orthorhombic NaPS3 (space group Immm) | r2SCAN+SOC | energy of formation: -0.67 eV/atom
zinc-blende InP (space group F-43m), +1% biaxial strain in the (110) plane | DFT (LDA) | lowest optical phonon at the zone centre (negative if imaginary): 299.5 cm⁻¹
monoclinic Si4Ge2SnC (space group Cm) | DFT-r2SCAN | density: 4.020 g/cm³ | mean distance to the nearest neighbour: 2.187 Å | lattice constant a: 13.36 Å | lattice constant b: 3.804 Å | lattice constant c: 6.324 Å | β of the conventional cell: 93.38 °
orthorhombic Rb4HCl3 (space group Cmmm) | PET-MAD-S 1.6+D3(BJ) (machine-learned potential) | shear modulus (Hill average): 9.44 GPa | Young's modulus (Hill average): 23.62 GPa | Poisson's ratio (Hill average): 0.250 | longitudinal speed of sound in a polycrystal: 3.195 km/s | transverse speed of sound in a polycrystal: 1.843 km/s | elastic Debye temperature: 188.9 K